Calculated properties

- hydroxylated (0001) surface of α-Al2O3 with a bridging OH density of 15.3 nm⁻², Al atom (bonded to O and 2 C, and to O of the surface) of intact adsorbed AlMe2(OiPr), 0.73 nm⁻² coverage: HSE06 ΔSCF on r²SCAN+rVV10 geometries (remark: not checked against measurements) Al 2p3/2 binding energy shift vs. gaseous dimethylaluminum isopropoxide (reference Al bonded to O and 2 C) -2.29 eV